Calculated properties

Within r2SCAN, rhombohedral FeVO3 in R3c, no. 161 is found to have a total magnetic moment per atom of 0.6 Bohr magnetons per atom. In experiments on FeVO3 (phase not stated), the saturation moment per atom is 0.03 μB (4.2 K, at 11 kG, weak net moment, vibrating coil magnetometer).

A sheet of VSe2 (+2.4% biaxial strain in its plane) was studied in HSE06 (remark: not the ground state; doubtful), where its total magnetic moment per atom equals 0.4 Bohr magnetons per atom.